First-principles data

amorphous InGaZnO4 (cooled at 270 K/ps), In atom (bonded to 5 O; 3.07 Å from the defect) at an O vacancy holding two H (charge +2; as one H on metal and a hydroxyl; the missing O was bonded to 1 In, 1 Ga and 2 Zn; nearest metals Ga at 1.8 Å, Zn at 2.1 Å, In at 2.3 Å, Zn at 2.5 Å and Zn at 3.3 Å) by LAK on r2SCAN geometries (remark: such values missed their lab check, which had only other elements; a learned potential made the glass) => quadrupole coupling C_Q of ¹¹⁵In -134 MHz